First-principles data

## the reaction H2O* + Br* → HBr* + OH* on Mo/Si-terminated tetragonal MoSi2(110)
r2SCAN+rVV10//rev-vdW-DF2 results
remark: not checked against measurements
reaction energy for separately adsorbed reactants and products: 0.92 eV